Simulation summary

r2SCAN gives hexagonal Ti$_4$GeC$_2$Se [No. 187] a formation energy of -1.1 eV/atom.
optB88-vdW predicts that Ta4Pt5Pd [P4/mmm] (remark: doubtful: it includes the strain energy of another functional's geometry) has a formation energy of -0.6 eV/atom.
rev-vdW-DF2 gives trigonal Hf$_2$ZrSn$_2$Se$_{10}$ [No. 164] a formation energy of -0.9 eV/atom.
MACE-MPA-0 (machine-learned potential) gives trigonal Sn$_3$As$_2$Se$_6$ [No. 162] a formation energy of -0.2 eV/atom.